At the DFT-r2SCAN level, RbVO₂(HPO₄) (Pbca) shows an average Bader volume per Rb atom of 26.3 Å^3, an average Bader volume per V atom of 7.0 Å^3, an average Bader volume per H atom of 1.3 Å^3, an average Bader volume per P atom of 2.8 Å^3 and an average Bader volume per O atom of 16.8 Å^3.